First-principles data

Crystal  Space group  Functional  Static dielectric constant
MgGa$_2$SiAs$_4$  I$\bar{4}$2m, tetragonal  HSEsol  11.9
Ca$_2$RuC$_6$ (calcium ruthenium carbide)  R$\bar{3}$m, rhombohedral  HSE06 hybrid DFT  24.9
K$_3$Y$_2$ScS$_6$ (potassium yttrium scandium sulfide)  C2/m, monoclinic  r2SCAN meta-GGA  11.9
LiAg$_2$SbSeS$_3$  Pmn2$_1$, orthorhombic  r2SCAN meta-GGA  9.0